Computed values

When Rb2Ag(BF4)F2 (space group P1) is calculated with r2SCAN shifted to the HSE06 gap, the direct absorption edge (α = 1 μm⁻¹) is 5.68 eV, the computed absorption onset energy minus bandgap is 0.66 eV, the direct absorption edge (α = 10 μm⁻¹) is 7.65 eV, the α_direct at λ = 589 nm is 0.00 per μm and the limiting efficiency of a 0.5-micrometre-thick solar cell based on the direct absorption spectrum is 0.0 %.